{"compound": "Si3H8* → SiH3SiH2SiH2* + H* on the Si-terminated tetragonal MoSi2(112) surface", "method": "harmonic transition-state theory on RPBE//rev-vdW-DF2", "log10 of the backward rate constant in site⁻¹ s⁻¹ at 300 °C and unit coverages": -0.9, "log10 of the reactive sticking probability at 300 °C": -11.0}